DFT (r2SCAN) predicts that ScTc2 [Fd-3m] has a bulk modulus B of 200 GPa.